formula; system; functional; remark; NQCC C_Q for ¹⁷O [MHz]
a-InGaZnO₄ (low density, 5.53 g/cc); "O atom (bonded to 1 In, 1 Ga and 2 Zn; 3.26 Å from the defect) at an O vacancy (charge +2; the missing O was bonded to 3 In; nearest metals In at 2.3 Å, In at 2.4 Å, In at 3.0 Å, Ga at 3.5 Å and In at 3.6 Å)"; HSE06 on r²SCAN geometries; "such values missed their lab check; a learned potential made the glass; includes a lasting rearrangement of the glass"; -2.27